{"compound": "amorphous Ga-Zn oxide (Ga:Zn = 5:1)", "system": "Ga atom (bonded to 4 O; 3.31 Å from the defect) at an O vacancy with one H 2.2 Å away (charge -1; as H on metal; the missing O was bonded to 2 Ga and 1 Zn; the metals nearest to the vacant site are Ga at 1.6 Å, Ga at 1.7 Å, Zn at 2.4 Å, Ga at 3.0 Å and Ga at 3.1 Å)", "method": "r2SCAN", "remark": "not checked against measurements; a learned potential made the glass; metals trap two of the electrons; without the cell's charged background, about 0.2 eV higher per unit of positive charge; with the core hole its sign may differ", "initial-state Ga 1s binding-energy shift (relative to its element's mean in the defect-free film) [eV]": 0.31, "initial-state Ga 1s binding-energy shift (relative to the same atom without the defect) [eV]": 0.06}
{"compound": "amorphous GaZnO_x (Ga/Zn = 2/1)", "system": "Ga atom (bonded to 4 O; 2.51 Å from the defect) at interstitial H (charge +1; as a hydroxyl; nearest metals Zn at 2.4 Å, Ga at 2.5 Å, Ga at 2.8 Å, Ga at 2.8 Å and Ga at 2.9 Å)", "method": "r2SCAN", "remark": "not checked against measurements; a learned potential made the glass; includes a lasting rearrangement of the glass; without the cell's charged background, about 0.2 eV higher per unit of positive charge; with the core hole its sign may differ", "initial-state Ga 1s binding-energy shift (relative to its element's mean in the defect-free film) [eV]": 0.26, "initial-state Ga 1s binding-energy shift (relative to the same atom without the defect) [eV]": 0.30}
{"compound": "amorphous InGaO_x (In/Ga = 1/2)", "system": "Ga atom (bonded to 5 O; to 4 O without the defect; 2.71 Å from the defect) at an O vacancy holding two H (charge +2; as one H on metal and a hydroxyl; the missing O was bonded to 3 Ga; nearest metals Ga at 1.8 Å, Ga at 2.3 Å, Ga at 2.7 Å, Ga at 3.0 Å and Ga at 3.0 Å)", "method": "r2SCAN", "remark": "not checked against measurements; a learned potential made the glass; without the cell's charged background, about 0.2 eV higher per unit of positive charge; with the core hole its sign may differ", "initial-state Ga 1s binding-energy shift (relative to its element's mean in the defect-free film) [eV]": 0.79, "initial-state Ga 1s binding-energy shift (relative to the same atom without the defect) [eV]": 0.36}
{"compound": "a-InGaZnO (In:Ga:Zn = 3:2:1)", "system": "Ga atom (with a share of the trapped electrons; neighbours O at 1.86, 1.93 and 2.14 Å; nearest metal Zn at 2.33 Å; 1.82 Å from the defect) at an O vacancy holding one H (charge -1; as H on metal; the missing O was bonded to 1 In, 1 Ga and 2 Zn; nearest metals Ga at 1.8 Å, Zn at 1.8 Å, In at 2.4 Å, Zn at 2.4 Å and Ga at 2.6 Å)", "method": "r2SCAN", "remark": "not checked against measurements; a learned potential made the glass; it may ionize in a larger cell; metals trap two of the electrons, and in HSE06 such forms are almost never as stable as charge +1; without the cell's charged background, about 0.2 eV higher per unit of positive charge; with the core hole its sign may differ", "initial-state Ga 1s binding-energy shift (relative to its element's mean in the defect-free film) [eV]": -0.18, "initial-state Ga 1s binding-energy shift (relative to the same atom without the defect) [eV]": -0.52}
{"compound": "amorphous InGaO_x (In/Ga = 1/5)", "system": "Ga atom (bonded to 4 O; 3.05 Å from the defect) at an O vacancy with one H 3.2 Å away (charge -1; as H on metal; the missing O was bonded to 3 Ga; the metals nearest to the vacant site are Ga at 1.6 Å, In at 1.8 Å, Ga at 2.1 Å, Ga at 3.1 Å and Ga at 3.4 Å)", "method": "r2SCAN", "remark": "not checked against measurements; a learned potential made the glass; metals trap two of the electrons, and in HSE06 such forms are almost never as stable as charge +1; without the cell's charged background, about 0.2 eV higher per unit of positive charge; with the core hole its sign may differ", "initial-state Ga 1s binding-energy shift (relative to its element's mean in the defect-free film) [eV]": 0.30, "initial-state Ga 1s binding-energy shift (relative to the same atom without the defect) [eV]": 0.10}
{"compound": "amorphous Ga2O3", "system": "Ga atom (bonded to 4 O; 3.80 Å from the defect) at interstitial H (charge -1; as H on metal; nearest metals Ga at 1.5 Å, Ga at 2.6 Å, Ga at 3.4 Å, Ga at 3.4 Å and Ga at 3.5 Å)", "method": "r2SCAN", "remark": "not checked against measurements; a learned potential made the glass; usually not the lowest form at this charge; without the cell's charged background, about 0.2 eV higher per unit of positive charge; with the core hole its sign may differ", "initial-state Ga 1s binding-energy shift (relative to its element's mean in the defect-free film) [eV]": 0.22, "initial-state Ga 1s binding-energy shift (relative to the same atom without the defect) [eV]": -0.04}
{"compound": "amorphous In-Ga-Zn oxide (In:Ga:Zn = 2:3:1)", "system": "Ga atom (neighbours O at 1.82, 1.82, 1.90 and 1.92 Å; nearest metal Ga at 2.65 Å; 3.52 Å from the defect) at an O vacancy (charge +2; the missing O was bonded to 2 Ga and 1 Zn; nearest metals Ga at 2.0 Å, Zn at 2.1 Å, Zn at 2.7 Å, Ga at 3.2 Å and Ga at 3.2 Å)", "method": "r2SCAN", "remark": "not checked against measurements; a learned potential made the glass; includes a lasting rearrangement of the glass; without the cell's charged background, about 0.2 eV higher per unit of positive charge; with the core hole its sign may differ", "initial-state Ga 1s binding-energy shift (relative to its element's mean in the defect-free film) [eV]": 0.76, "initial-state Ga 1s binding-energy shift (relative to the same atom without the defect) [eV]": 0.69}